Simulation summary

Q: What does PET-OMat-S (machine-learned potential) give for GaCuY2 (Fm-3m)?
A: The longitudinal speed of sound in a polycrystal is 4.296 km/s, the transverse speed of sound in a polycrystal is 2.337 km/s and the elastic Debye temperature is 276.3 K.

Task: estimate the r²SCAN+D3(BJ)-ATM result for ScK2CsP2O8 (P-3m1).
Answer: energy of formation -2.83 eV/atom

Task: estimate the r2SCAN result for Zn2SiO4 (zinc silicate) (I-42m) (at 6 GPa).
Answer: lattice constant a 4.662 Å, lattice constant c 7.564 Å, density 4.501 g/cm³, mean distance to the nearest neighbour 1.715 Å, shortest distance from Si to its first shell of neighbours 1.623 Å and longest distance from Si to its first shell of neighbours 1.623 Å
In experiments on Zn2SiO4 (willemite, R-3) at ambient pressure, the density is 4.17 g/cm³ (X-ray density from cell).

Q: What does DD-RSH-CAM give for ordered Cd0.2Zn0.8Te (P3m1) (-2% biaxial strain in the (0001) plane)?
A: The computed band gap is 2.09 eV.

Q: What does r²SCAN+SOC give for SnAuCu (I4/mmm) (+1.5% uniaxial strain along [110])?
A: The volume is 18.1 Å³/atom.

Task: estimate the EAM (force field) result for Cu3Co (R-3m).
Answer: lowest optical phonon at the zone centre (negative if imaginary) 77.94 cm⁻¹

Q: What does MACE-MPA-0 (machine-learned potential) give for Mg3PbTeSSe2 (Cm)?
A: The bulk modulus is 33 GPa.

Task: estimate the PET-MAD-S 1.6+D3(BJ) (machine-learned potential) result for CaSr2BaTe4 (P2/m) (remark: without LO-TO splitting).
Answer: top optical phonon 175 cm-1

Task: estimate the MGGAC result for Cs3F2Br (P-3m1) (on the lattice of Cs3F2Cl).
Answer: computed band gap 5.53 eV

Task: estimate the PBEsol result for Al3Si (Pm-3m) (on the lattice of Al3Ge).
Answer: phonon-limited resistivity at 300 K 8.3 μΩ cm

Q: What does PET-OMat-S (machine-learned potential) give for Zr4C2SbTe (P-6m2)?
A: The lowest optical phonon at the zone centre (negative if imaginary) is 82.31 cm⁻¹.

Task: estimate the AM05 result for ZnHg3CdS5 (R3m).
Answer: energy of formation -0.33 eV/atom

Task: estimate the PET-OMat-S (machine-learned potential) result for ordered Sn0.125Si0.875 (Cm) (-0.8% biaxial strain in the (001) plane) (remark: without LO-TO splitting).
Answer: top optical phonon 501 cm-1

Q: What does r2SCAN give for ZnAg2Sc (Fm-3m)?
A: The density is 7.782 g/cm³, the mean distance to the nearest neighbour is 2.827 Å, the lattice constant a is 6.529 Å and the mean distance from the Ag site to its 8 nearest neighbours is 2.827 Å.

Task: estimate the HSE06 result for hcp cadmium (P63/mmc).
Answer: density of states within about 0.2 eV of the Fermi level 0.239 states/eV per atom

Task: estimate the r2SCAN result for KNaNb2O6 (potassium sodium niobate) (R3m).
Answer: highest zone-centre vibration of the computed cell 924.1 cm⁻¹

Q: What does BEEF-vdW give for PtSrGe2 (R-3m)?
A: The density of states within about 0.2 eV of the Fermi level is 0.299 states/eV per atom and the mean Fermi velocity is 7.051 10⁵ m/s.

Task: estimate the Stillinger-Weber (force field) result for ordered HgSe0.25Te0.75 (P3m1).
Answer: bulk modulus 44 GPa

Q: What does HSE06 give for Au2V (I4/mmm) (remark: not the ground state; without LO-TO splitting)?
A: The top optical phonon is 206 cm-1.

Q: What does r²SCAN+D4 give for Sr2SeH2 (P-3m1)?
A: The hole mass (harmonic mean over directions) is 0.566 m_e.

Q: What does MACE-MPA-0 (machine-learned potential) give for InCu2Mg3 (P4/mmm) (remark: without LO-TO splitting)?
A: The top optical phonon is 244 cm-1.

Task: estimate the r²SCAN+D3(BJ) result for ordered GaSe0.25S0.75 (Cm) (remark: without LO-TO splitting).
Answer: top optical phonon 363 cm-1

Q: What does PBEsol give for SnPdMgSrGe (C2221)?
A: The volume is 22.4 Å³/atom.

Task: estimate the HSE06 result for chalcostibite copper antimony disulfide (-0.5% uniaxial strain along [001]).
Answer: computed smallest direct gap 1.595 eV
When unstrained CuSbS2 (Pnma) is measured, the smallest direct gap is 1.6 eV (300 K, optical absorption).

Task: estimate the r2SCAN result for NiIr5 (P4/mmm) (+2% biaxial strain in the (110) plane).
Answer: volume 13.9 Å³/atom

Task: estimate the r2SCAN result for Li3PSe3S (Cm).
Answer: lattice constant a 8.245 Å, lattice constant b 8.268 Å, lattice constant c 6.582 Å, density 3.012 g/cm³, mean distance to the nearest neighbour 2.266 Å and β of the conventional cell 128.0 °

Task: estimate the PBEsol result for Pt2CuB (P-3m1).
Answer: bulk modulus 202 GPa

Task: estimate the r2SCAN result for ordered Sn0.375Si0.125Ge0.5 (Amm2).
Answer: volume 26.9 Å³/atom

Task: estimate the PET-OMat-S (machine-learned potential) result for cubic yttrium oxyfluoride (F-43m).
Answer: lowest optical phonon at the zone centre (negative if imaginary) 245.9 cm⁻¹, mean lattice thermal conductivity at 300 K 9.126 W/(m K) and mean lattice thermal conductivity at 300 K with a single isotope of each element 9.127 W/(m K)

Task: estimate the PET-OMat-S (machine-learned potential) result for InCuMg2S4 (I-42m).
Answer: bulk modulus 60 GPa

Q: What does LDA give for Zr3TiP2Se4 (Pm)?
A: The computed band gap is 0.00 eV.

Task: estimate the LDA result for TiMo2Te6 (R-3).
Answer: density of states within about 0.2 eV of the Fermi level 0.536 states/eV per atom